CCSD(T) embedded in RPA+ run on KF, neutral F vacancy, rock-salt, charge 0, unpaired electrons: 1 (remark: not checked against measurements) finished: formation energy (against half a free F2 molecule) = 6.77 eV
RPA+ on r²SCAN's orbitals run on rocksalt KBr, Schottky pair finished: formation energy (far apart and fully charged) = 2.36 eV